- Ta2TiGe3C6 [P3m1]: DFT-LDA (remark: doubtful: it includes the strain energy of another functional's geometry) E_f 0.3 eV/atom
- Hf2CrNi [P4/mmm]: DFT-LDA (remark: doubtful: it includes the strain energy of another functional's geometry) E_f -0.1 eV/atom
- HgScAu [Cmcm]: SG4 E_f -0.6 eV/atom
- Lu6Zn4CdSi [Cmmm]: r²SCAN+SOC (remark: doubtful: it includes the strain energy of another functional's geometry) E_f -0.4 eV/atom
- Pb5Bi2OSe [P4/mmm]: r2SCAN meta-GGA E_f -0.3 eV/atom
- Sc2CoSn [P4/mmm]: DFT-LDA E_f -0.5 eV/atom
- SnGe3Te4 [R-3m]: N12 E_f -0.1 eV/atom
- Ag5NO4Se [P4/nmm]: MACE-MPA-0 (machine-learned potential) E_f -0.1 eV/atom
- BaNbAs2 [R-3m]: PET-OMAD-S (machine-learned potential) E_f -0.7 eV/atom
- LaNi3PtAl6 [Amm2]: r2SCAN meta-GGA E_f -0.7 eV/atom
- Mg2AgAlTe4 [I-42m]: MACE-MPA-0 (machine-learned potential) E_f -0.6 eV/atom
- AgCuAl2Te4 [I-4]: r2SCAN meta-GGA E_f -0.4 eV/atom
- MnCoGa [I4mm]: DFT (PBEsol) E_f -0.1 eV/atom
- Ag2HfWO6 [Fm-3m]: HSE06 hybrid DFT E_f -2.0 eV/atom
- NaBiTi2O6 [C2/c]: r2SCAN meta-GGA E_f -2.6 eV/atom
- Ba4TiSn2RuO12 [R-3m]: MACE-MPA-0+D3(BJ) (machine-learned potential) E_f -2.5 eV/atom
- L12 Pt3Ge [Pm-3m]: MS2 E_f -0.3 eV/atom
- Ag4Sn [R-3m]: BEEF-vdW E_f 0.1 eV/atom
- BaYAgTe3 [Cmcm]: PET-OMAD-S (machine-learned potential) E_f -1.3 eV/atom
- Sn6Se5S [P-62m]: MACE-MPA-0 (machine-learned potential) E_f -0.4 eV/atom
- VFe2Ni5 [I4/mmm]: DFT (PBEsol) (remark: doubtful) E_f -0.1 eV/atom
- Ta2MoSi5C8 [R3m]: PET-OMAD-S (machine-learned potential) E_f 0.0 eV/atom
- MnMo3Ga4 [P4/mmm]: PET-OMat-S (machine-learned potential) (remark: not the ground state) E_f 0.1 eV/atom
- Ba2GaSnP [P21/m]: r2SCAN meta-GGA E_f -0.9 eV/atom
- Ca2N2Br [C2/c]: BLYP (remark: doubtful: it includes the strain energy of another functional's geometry) E_f -1.4 eV/atom
- W2MnRu3 [P4/mmm]: PET-OMat-S (machine-learned potential) (remark: not the ground state) E_f 0.1 eV/atom
- PtAgF6 [R-3]: DFT-LDA (remark: doubtful: it includes the strain energy of another functional's geometry) E_f -1.5 eV/atom
- Nb5CoZn4 [P4/mmm]: PET-OMat-S (machine-learned potential) E_f -0.1 eV/atom
- V2SiP2S2 [P-6m2]: DFT (PBEsol) E_f -0.4 eV/atom
- Zr4GaCdC2 [P-6m2]: HSE06 hybrid DFT (remark: doubtful: it includes the strain energy of another functional's geometry) E_f -0.8 eV/atom
- Pt5InGe [P4/mmm]: MACE-MPA-0 (machine-learned potential) E_f -0.4 eV/atom
- PdAuSn [R3m]: RPA@r²SCAN E_f -0.2 eV/atom